- amorphous InGaZnO4 cooled from the melt at 3 K/ps, In atom (bonded to 6 O at 2.10 to 2.52 Å), defect-free, quenched sample 4: r2SCAN with semicore states (remark: such values missed their lab check, which had only other elements; a learned potential made the glass) quadrupole coupling C_Q of ¹¹⁵In 242 MHz